WC predicts that a (100) slab of ZnO (I4/m) (d_slab = 8.2 Å) (remark: doubtful: it includes the strain energy of another functional's geometry) has a surface energy σ of 0.85 J/m^2.